Calculations on Hf3S4Se2 in P-3m1 with r2SCAN yield a hole mass (harmonic mean over directions) of 0.349 m_e. Calculations on HfO$_{2}$ in No. 137 (at p = 2 GPa) with PBE (remark: doubtful) yield a mean distance to the nearest neighbour of 2.081 Å and a mean distance from the Hf site to its 4 nearest neighbours of 2.081 Å.